{"formula": "ZnIn2Se4", "sg": "R3m", "xc": "SevenNet-0+D3(BJ) (machine-learned potential)", "remark": "without LO-TO splitting", "highest phonon wavenumber at q = 0 (without LO–TO splitting) [cm^-1]": 221}